formula; symmetry; case; experiment; method; remark; result
Co6GaAl5; #65; (010) face, 12.0 Å thick layer; -; r²SCAN+rVV10; -; DOS near E_F (about ±0.2 eV) 0.469 states/eV per atom
Co; #166; (0001) face, 22.6 Å thick layer; -; r²SCAN+rVV10; -; "DOS near E_F (about ±0.2 eV) 0.792 states/eV per atom; spin polarization near E_F -67.57 %; maximum spin magnetic moment on a single atom 2.131 Bohr magnetons"
A15 Ti3Pt; -; -; -; optB88-vdW; -; DOS near E_F (about ±0.4 eV) 1.264 states/eV per atom
NiAl2O4; #141; Na_{Ni}, 1/4 substitution; -; SCAN+rVV10; -; "spin polarization near E_F -100 %; total magnetic moment per cell 7 Bohr magnetons; maximum spin magnetic moment on a single atom 1.882 Bohr magnetons"
KBr3; #166; neutral V_{Br} (4-fold site), Br-rich limit, 32-atom supercell; -; DFT (PBEsol); -; formation energy 1.39 eV
Nb2W2S5Se3; #1; Br_{Se} (site 1 of 3), 1/6 substitution; -; PET-MAD-S 1.6 (machine-learned potential); doubtful: it includes the strain energy of another functional's geometry; substitution energy 0.78 eV
BaPdSiGe2; #42; -; -; DFT (PBEsol); -; average volume per atom 20.5 Å³ per atom
In5P2AsSb2; F222; -; -; DFT (r2SCAN); -; computed ε(lowest unoccupied) − ε(highest occupied) 0.098 eV
MgCr6P4; #187; neutral Cr_{P} (9-fold site), supercell size: 33 atoms; -; DFT (r2SCAN); doubtful; "DOS near E_F (about ±0.4 eV) 0.712 states/eV per atom; spin polarization near E_F 15.96 %; total magnetic moment per cell 20.7 Bohr magnetons; maximum spin magnetic moment on a single atom 1.565 Bohr magnetons"
Al; #139; (110) face, 10.0 Å thick layer; bulk Al (Fm-3m): band gap 0 eV (a metal, no gap); AM05; -; computed energy band gap 0.00 eV
MgScCu2Ga2; P-3m1; neutral Mg-on-Cu antisite, 36-atom cell, from the pure elements; -; DFT (PBEsol); -; formation energy 0.62 eV
ScCoCuSn; F-43m; Fe substituting for Cu, 1 in 8; -; DFT-LDA; -; DOS near E_F (about ±0.4 eV) 0.703 states/eV per atom
TiPt9Pd2; #123; Ag_{Pd}, 1/4 substitution; -; hybrid DFT (HSE06); -; DOS near E_F (about ±0.4 eV) 0.728 states/eV per atom
Nb2Te3; P21/m; -; -; DFT (PBEsol); -; "DOS near E_F (about ±0.2 eV) 0.475 states/eV per atom; Voigt–Reuss–Hill shear modulus 43.97 GPa; Hill-averaged Young's modulus 110.6 GPa; VRH Poisson's ratio 0.258; polycrystalline longitudinal sound velocity 4.098 km s⁻¹; S-wave velocity of the polycrystalline material 2.341 km s⁻¹"
CaRhBi2; P4/nmm; (101) surface, 8.2 Å film; -; hybrid DFT (HSE06); doubtful: it includes the strain energy of another functional's geometry; surface energy per unit area 0.42 J/m^2
SrRuSi3; #107; (100) face, 6.3 Å thick layer; -; HSEsol; doubtful: it includes the strain energy of another functional's geometry; surface energy per unit area 1.19 J/m^2
TiRu2Ni2Al3; #38; -; -; optB86b-vdW; -; DOS near E_F (about ±0.4 eV) 0.469 states/eV per atom
Sc3In2AlN6; #10; -; -; DFT-LDA; doubtful: it includes the strain energy of another functional's geometry; ΔH_f -1.33 eV atom⁻¹
WMoSSe3; P2/m; -; -; optB88-vdW; doubtful: it includes the strain energy of another functional's geometry; ΔH_f -0.69 eV atom⁻¹
Pb7SnS8; #139; Sb_{Pb} (site 1 of 2), 1/14 substitution; -; hybrid DFT (HSE06); -; "computed widest gap in the density of states around E_F 0.660 eV; computed ε(lowest unoccupied) − ε(highest occupied) 0.000 eV"
Ta2NbRu4Co5; #6; neutral V_{Co} (next to 4 Co, 2 Nb, 4 Ru and 2 Ta), supercell size: 24 atoms; -; DFT (r2SCAN); -; DOS near E_F (about ±0.4 eV) 1.027 states/eV per atom
TiNbGe; #139; -; -; PET-OMAD-S (machine-learned potential); -; "elastic stiffness c11 154.6 GPa; elastic stiffness c12 155.2 GPa; elastic stiffness c13 88.23 GPa; elastic stiffness c33 285.9 GPa; elastic stiffness c44 46.16 GPa"
W2Mo; #65; neutral V_{W} (next to 4 Mo and 4 W), W-rich limit, 24-atom supercell; -; r²SCAN+rVV10; doubtful: it includes the strain energy of another functional's geometry; formation energy 3.86 eV
SnC; #166; (11-20) face, 5.3 Å thick layer; -; DFT (PBEsol); -; surface energy per unit area 0.68 J/m^2